DFT results

compound & system & theory & remark & Fermi contact term for ¹¹⁵In [MHz] & principal hyperfine parameter A$_{ii}$ of ¹¹⁵In (smallest in magnitude) [MHz] & middle eigenvalue of the In-115 hyperfine matrix (ordered by magnitude) [MHz] & principal ¹¹⁵In hyperfine coupling constant of greatest magnitude [MHz] \\
\hline
a-InGaZnO$_4$ cooled at a rate of 270 × 10¹² K/s & In atom (neighbours O at 2.11, 2.20, 2.22 and 2.49 Å; nearest metal Zn at 2.80 Å; 3.05 Å from the defect) with the most spin in its sphere at an O vacancy holding one H (charge 0; as H on metal; the missing O was bonded to 2 In and 2 Zn; nearest metals Zn at 1.7 Å, Zn at 1.7 Å, In at 2.7 Å, Ga at 3.0 Å and In at 3.2 Å) & LAK on r2SCAN geometries & not checked against measurements; a learned potential made the glass; the structure isn't a minimum in HSE06; it may ionize in a larger cell; the isotropic part lacks core polarization; this form is never the stable one in HSE06 & 5977 & 5885 & 5893 & 6154 \\